compound & system & theory & remark & transition-state Bader charge of the reacting Ti atom [e] & transition-state Bader charge of the reacting Mo atom [e] & transition-state Bader charge of the reacting C atom [e] \\
\hline
bare TiN(100) & reaction Mo(CO)6 → Mo(CO)5* + CO* at a full inhibitor layer of trimethoxy(propyl)silane (bound by Si(nPr)(OMe)3 → SiC5H13O2* + CH3O*; 1.7 per nm²), 1.78 nm² cell & r2SCAN+rVV10 & an unconfirmed saddle & 1.84 & 1.45 & 0.80 \\